When the 99Ru Mössbauer parameters of tetragonal Mg2Ru2SnGe (space group P4mm) is calculated with r²SCAN, the isomer shift (IS) at the Ru site relative to Ru metal is -0.50 mm/s, the quadrupole coupling eQV_zz at the Ru site is 0.41 mm/s, the principal component of the electric field gradient at the ruthenium site is 5.24 ×10²¹ V/m² and the electric field gradient asymmetry η at the ruthenium nucleus is 0.00. When the 99Ru Mössbauer parameters of cubic Sc2RuAu (space group Fm-3m) is calculated with r²SCAN, the isomer shift (IS) at the Ru site relative to Ru metal is -0.03 mm/s and the quadrupole coupling eQV_zz at the Ru site is 0.00 mm/s.